DFT results

formula, system, functional, remark, length of the new Si-N bond in the product [Å]
hydrogen-terminated 4H-SiC(0001) surface with one H bonded to each topmost Si, "reaction Si-H* + HfCp(NMe2)3 → Si-NMe2* + HfH(C5H5)(NMe2)2 (HfCp(NMe2)3 = (cyclopentadienyl)tris(dimethylamido)hafnium), 0.98 nm² cell", r²SCAN+rVV10, on the hexagonally stacked one of this polytype's two terraces, 1.73
a-Si3N4 with 4.3 NH2/nm² and 4.3 NH/nm², "reaction N-H* + Si(NCO)4 → N-Si(NCO)3* + HNCO, 1.16 nm² cell", r²SCAN+rVV10, its edge-sharing tetrahedra may be unusually reactive; one patch of a glass that a learned potential made; the slab has a lower form, 1.66
Si0.5Ge0.5(100)-(2×1) with the dangling bond of each dimer atom saturated by one H, "reaction Si-H* + HfCp(NMe2)3 → Si-NMe2* + HfH(C5H5)(NMe2)2 (HfCp(NMe2)3 = (cyclopentadienyl)tris(dimethylamido)hafnium), 1.22 nm² cell", r²SCAN+rVV10, one random arrangement of the alloy, 1.73